Computed values

crystal & symmetry & case & functional & remark & result \\
\hline
Sc3SiC & Pm-3m & As-for-Si substitution (As_Si), 1 in 7 & GAM & - & density of states within about 0.4 eV of the Fermi level 0.458 states/eV per atom \\
Nb3AlC2N2 & P3m1 & neutral N on the C site (N_C) (site 1 of 2), 32-atom cell & rev-vdW-DF2 & - & density of states within about 0.4 eV of the Fermi level 0.440 states/eV per atom \\
MoMnFeAl & P4mm & Ti-for-Mn substitution (Ti_Mn), 1 in 8 & DFT (PBEsol) & - & density of states within about 0.4 eV of the Fermi level 0.751 states/eV per atom \\
delta′-NbN & P63/mmc & F-for-N substitution (F_N), 1 in 18 & r2SCAN+D3(BJ)+SOC & - & density of states within about 0.4 eV of the Fermi level 0.204 states/eV per atom \\
CaNi4O8 & R-3m & Fe-for-Ni substitution (Fe_Ni) (site 1 of 2), 1 in 8 & DFT (PBEsol) & doubtful: the cell isn't fully relaxed & density of states within about 0.4 eV of the Fermi level 0.601 states/eV per atom; spin polarisation near the Fermi level -11.91 %; net spin moment of the cell 1.922 μB; largest spin moment on one atom 1.305 μB \\
Si3C2 & Imm2 & - & MS2 & - & density of states within about 0.4 eV of the Fermi level 0.082 states/eV per atom \\
HfPt6Cu & P4/mmm & - & hybrid DFT (HSE06) & - & density of states within about 0.4 eV of the Fermi level 0.615 states/eV per atom \\
Sc3PdGa5 & P-62m & Pb substituting for Ga (12-fold site), 10% Pb & optB88-vdW & - & density of states within about 0.4 eV of the Fermi level 0.376 states/eV per atom \\
Zr3SSe4Te & P3m1 & P-for-S substitution (P_S), 1 in 4 & vdW-DF2 & doubtful: the average over energy may be far from the value at the Fermi level itself, and can even change the other way & density of states within about 0.4 eV of the Fermi level 0.159 states/eV per atom \\
In3Sn3Se8 & R-3m & neutral interstitial He atom (He_i), 28-atom cell & r2SCAN+D3(BJ) & - & density of states within about 0.4 eV of the Fermi level 0.358 states/eV per atom \\
In2GaTe2Se & C2 & - & DFT (r2SCAN) & - & density of states within about 0.4 eV of the Fermi level 0.376 states/eV per atom \\
Ta5CN4 & P-6m2 & - & r2SCAN-L & - & density of states within about 0.4 eV of the Fermi level 0.320 states/eV per atom \\
D019 Ni3In & - & Au-for-Ni substitution (Au_Ni), 1 in 18 & r2SCAN+rVV10 & - & density of states within about 0.4 eV of the Fermi level 0.823 states/eV per atom; largest spin moment on one atom 0.388 μB \\
Ti3MoCo2 & P4/mmm & - & DFT (r2SCAN) & - & density of states within about 0.4 eV of the Fermi level 0.876 states/eV per atom \\
rock-salt LuS & Fm-3m & - & HISS & - & density of states within about 0.4 eV of the Fermi level 0.352 states/eV per atom \\
TaN & P63/mmc & - & OFR2 & - & density of states within about 0.4 eV of the Fermi level 0.173 states/eV per atom \\
BaIrSO & P21/m & - & DFT (PBEsol) & - & density of states within about 0.4 eV of the Fermi level 0.362 states/eV per atom; highest zone-centre vibration of the computed cell 539.0 cm⁻¹ \\
Au & Fm-3m & As substituting for Au, 1 in 27 & PBEsol+D3(BJ) & - & density of states within about 0.4 eV of the Fermi level 0.284 states/eV per atom \\
ScZnGa5 & P4/mmm & neutral Ga self-interstitial (Ga_i), 28-atom cell & DFT (LDA) & - & density of states within about 0.4 eV of the Fermi level 0.370 states/eV per atom \\
BaNi3Ga2 & P-1 & - & DFT (PBEsol) & - & density of states within about 0.4 eV of the Fermi level 0.681 states/eV per atom; shear modulus (Hill average) 27.88 GPa; Young's modulus (Hill average) 71.75 GPa; Poisson's ratio (Hill average) 0.287; longitudinal speed of sound in a polycrystal 3.638 km/s; transverse speed of sound in a polycrystal 1.990 km/s \\
La3Rh2In3 & P-62m & - & WC & - & density of states within about 0.4 eV of the Fermi level 0.726 states/eV per atom \\
CoAl4 & I4/mmm & Si-for-Al substitution (Si_Al) (12-fold site), 1 in 36 & r2SCAN+SOC & - & density of states within about 0.4 eV of the Fermi level 0.416 states/eV per atom \\
Sr3Rh8B6 & Fmmm & neutral missing Rh atom (v_Rh) (site 1 of 3), 34-atom cell & DFT (PBEsol) & - & density of states within about 0.4 eV of the Fermi level 0.295 states/eV per atom \\
Ge3SiC & Cm & - & DFT (PBEsol) & - & density of states within about 0.4 eV of the Fermi level 0.080 states/eV per atom \\
InAlPSb & P3m1 & neutral Al self-interstitial (Al_i), 36-atom cell & DFT (LDA) & - & density of states within about 0.4 eV of the Fermi level 0.227 states/eV per atom \\
NaBa3Ru2O9 & P-3m1 & neutral Na self-interstitial (Na_i), 30-atom cell & rMS-RPBEl & - & density of states within about 0.4 eV of the Fermi level 0.584 states/eV per atom \\
MoFeRh14 & P4/mmm & - & DFT (r2SCAN) & doubtful & density of states within about 0.4 eV of the Fermi level 1.105 states/eV per atom; spin polarisation near the Fermi level 1.75 %; largest spin moment on one atom 3.431 μB \\
HfCuZn4 & Cmmm & - & DFT (r2SCAN) & - & density of states within about 0.4 eV of the Fermi level 0.351 states/eV per atom \\
MgYCu & Pbcm & In-for-Mg substitution (In_Mg), 1 in 8 & DFT (r2SCAN) & - & density of states within about 0.4 eV of the Fermi level 0.632 states/eV per atom \\
rhombohedral Sb & R-3m & - & N12 & doubtful & density of states within about 0.4 eV of the Fermi level 0.145 states/eV per atom \\
Sn2HgS3 & I4/mmm & neutral Sn on the S site (Sn_S) (next to 4 Hg and 2 Sn), 30-atom cell & r2SCAN+SOC & - & density of states within about 0.4 eV of the Fermi level 0.224 states/eV per atom \\
ZrCd & P4/nmm & - & HISS & - & density of states within about 0.4 eV of the Fermi level 0.553 states/eV per atom \\